Simulation summary

Calculations on a neutral Au-on-P antisite defect (Au(P)) in Li2AuP [No. 164] (under +1.2% of biaxial strain in the (0001) plane (on the ordered crystal's own axes), 72-atom cell, from the pure elements) with TPSS (remark: doubtful: it includes the strain energy of another functional's geometry) yield a defect formation enthalpy ΔHf of 1.49 eV.

Calculations on Pt7Au [No. 225] with r2SCAN meta-GGA yield an average DOS within approximately ±0.4 eV of the Fermi level of 1.220 states/eV per atom.

Calculations on Zn replacing Si (Zn(Si)) (site 4 of 4) in ordered Hf0.5Ti0.5IrSi2 [No. 6] (under +2% of biaxial strain in the (001) plane (on the ordered crystal's own axes), 25% Zn) with optB88-vdW yield an average DOS within approximately ±0.4 eV of the Fermi level of 0.404 states/eV per atom.

Calculations on ordered Hf0.5Zr0.5S2 [No. 7] with HSE03 (remark: doubtful: it includes the strain energy of another functional's geometry) yield a ΔE_mix vs. Pca21 ZrS2 and Pca21 HfS2 of 0.130 meV/atom.

Calculations on a (001)-oriented surface of galena (lead(II) sulfide) (11.8 Å film) with DFT (PBEsol) yield a CBM depth below vacuum of 3.30 eV. As measured, PbS (Fm-3m) has an electron affinity of 4.6 eV (300 K).

With WC, we obtain for Ga replacing Si (Ga(Si)) (3-fold site) in Si2CGe [No. 160] (1 in 14) (remark: doubtful) an average DOS within approximately ±0.4 eV of the Fermi level of 0.199 states/eV per atom.

With WC, we obtain for the B20 nickel monosilicide(001) surface (6.7 Å film) an average DOS within approximately ±0.2 eV of the Fermi level of 0.379 states/eV per atom.

Calculations on a neutral O vacancy (V(O)) (next to 2 Nb and 2 Ta) in BaTaNb2O6 [No. 38] (30-atom cell, from the pure elements) with r2SCAN meta-GGA (remark: doubtful: it includes the strain energy of another functional's geometry) yield a defect formation enthalpy ΔHf of 5.18 eV.